DFT results

Mg7NiO8 (magnesium nickel oxide) (P4/mmm, no. 123)
functional: r2SCAN+U
proportion of the positive part of the thermal expansion coefficient α at 300 K cancelled by phonons with Grüneisen parameter γ < 0, from r2SCAN with a Hubbard U correction: 0.00 %
average linear thermal expansion coefficient at 300 K from r2SCAN+U in the full quasi-harmonic approximation: 10.9 10⁻⁶/K

BaNi2Sc8O15 (Cmc21)
functional: r2SCAN+U
proportion of the positive part of the thermal expansion coefficient α at 300 K cancelled by phonons with Grüneisen parameter γ < 0, from r2SCAN with a Hubbard U correction: 0.00 %
average linear thermal expansion coefficient at 300 K from r2SCAN+U in the full quasi-harmonic approximation: 8.0 10⁻⁶/K

BaMn2O(PO4)2 (C2, no. 5)
functional: r2SCAN+U
proportion of the positive part of the thermal expansion coefficient α at 300 K cancelled by phonons with Grüneisen parameter γ < 0, from r2SCAN with a Hubbard U correction: 12 %
average linear thermal expansion coefficient at 300 K from r2SCAN+U in the full quasi-harmonic approximation: 6.2 10⁻⁶/K
thermoelastic relaxation strength at 300 K (r2SCAN+U): 2.64 parts per thousand

NiGeF6 (R-3, no. 148)
functional: r2SCAN+U
proportion of the positive part of the thermal expansion coefficient α at 300 K cancelled by phonons with Grüneisen parameter γ < 0, from r2SCAN with a Hubbard U correction: 0.00 %
average linear thermal expansion coefficient at 300 K from r2SCAN+U in the full quasi-harmonic approximation: 23.2 10⁻⁶/K
r2SCAN+U linear expansion coefficient α_L along the direction of greatest thermal expansion at 300 K: 28.6 10⁻⁶/K
minimum directional thermal expansion coefficient at 300 K (r2SCAN+U): 4.1 10⁻⁶/K
r2SCAN+U linear CTE along the least expanding axis at 300 K: 4.1 10⁻⁶/K

hexagonal MnInO3 (P63cm, no. 185)
functional: r2SCAN+U
proportion of the positive part of the thermal expansion coefficient α at 300 K cancelled by phonons with Grüneisen parameter γ < 0, from r2SCAN with a Hubbard U correction: 0.00 %
average linear thermal expansion coefficient at 300 K from r2SCAN+U in the full quasi-harmonic approximation: 7.7 10⁻⁶/K
thermoelastic relaxation strength at 300 K (r2SCAN+U): 9.78 parts per thousand